Calculated properties

Task: estimate the HSE06 result for tetragonal MnCrPt6 in P4/mmm (remark: doubtful: it includes the strain energy of another functional's geometry).
Answer: ΔH_mix relative to MnPt3 (Pm-3m) and CrPt3 (Pm-3m) -5.125 meV per atom